* AlGa2AsTe2S (Cm): rSCAN (remark: doubtful: it includes the strain energy of another functional's geometry) ΔE_mix vs. Cm Ga2AlAsTe3 and Cm Ga2AlAsS3 -15.46 meV atom⁻¹